Computed values

Compound & Symmetry & measured & Method & Remark & Result \\
\hline
CsCl-type NdZn(110)/cubic Gd$_{2}$O$_{3}$(110) interface & - & - & r2SCAN+rVV10 & this method failed a lab check: work of separation & work of separation 1.84 J m-2 \\
Mo0.5W0.5S2 on ZrSe2 & - & - & r2SCAN+rVV10 with HSE06 band edges & this method failed a lab check: barrier for holes & VBO (ZrSe$_{2}$ relative to Mo$_{0.5}$W$_{0.5}$S$_{2}$) 0.0803 eV \\
film of Ag(111) on ZrO$_{2}$(001) (baddeleyite type) & - & Ag on ZrO2: work of adhesion 0.43 J/m² (liquid metal) & r2SCAN+rVV10 & this method failed a lab check: a work of adhesion's change between two substrates & work of separation 0.750 J m-2; effective work of adhesion min(W$_{sep}$, 2γ_metal) 0.751 J m-2; equilibrium contact angle 113 degrees \\
orthorhombic YFeO$_{3}$(100)/cubic Cu$_{3}$TaS$_{4}$(110) interface & - & - & r2SCAN+rVV10 & - & work of separation 0.986 J m-2; closest atomic contact across the interface 2.07 Å; potential step due to the interface dipole -0.173 eV \\
tetragonal Sr$_{4}$Bi$_{2}$O & No. 107 & - & r2SCAN+rVV10 & - & density ρ 5.95 g/cm3; energy above the lowest-energy combination of other phases -72 meV/atom; atomization energy per atom 3.97 eV atom⁻¹ \\
Pt/CdTe(001) interface & - & Pt on CdTe: Schottky barrier for electrons 0.89 eV (300 K, n-type), Schottky barrier for holes 1.03 eV & r2SCAN with HSE06 band edges & this method failed a lab check: a barrier's change between two contacts on one III–V crystal; this method failed a lab check: a barrier's change between two nitrides or other such compounds on Si or Ge & electron Schottky barrier 0.335 eV; hole Schottky barrier 0.908 eV \\
cubic ZrRu(110)/cubic CdTe(110) interface & - & - & r2SCAN+rVV10 & - & closest atomic contact across the interface 2.59 Å; potential step due to the interface dipole 0.0771 eV \\
tetragonal Cu$_{2}$ZnSiTe$_{4}$(001) deposited on tetragonal NdOBr(001) & - & - & r2SCAN+rVV10 with HSE06 band edges & 4f levels left out & VBO (Cu$_{2}$ZnSiTe$_{4}$ relative to NdOBr) 3.43 eV; CBO (Cu$_{2}$ZnSiTe$_{4}$ relative to NdOBr) -1.18 eV \\